Calculated properties

With PET-OMat-S (machine-learned potential), we obtain for Ta2Nb2AsP3 in C2 (under uniaxial strain of -2% in the [100] direction) an E_strain of 7.207 meV/atom and a uniaxial normal stress (compression negative) of -7.144 GPa. Calculations on MoCo in R-3m (at the lattice parameters of MoRu) with r2SCAN yield a DOS near E_F (about ±0.2 eV) of 0.887 states/eV per atom, an average Fermi velocity of 4.607 10⁵ m/s, a spin polarisation in the vicinity of the Fermi level of -4.25 % and a highest spin moment of any atom of 1.837 μ_B. With LDA, we obtain for YScIn2N4 in Cm a direction-averaged hole mass m_h (harmonic mean) of 0.541 m_0. With PBEsol, we obtain for K2TaNbO6 in P4/mmm a S-wave velocity of the polycrystalline material of 4.610 km/s and a Debye temperature (elastic) of 652.4 K.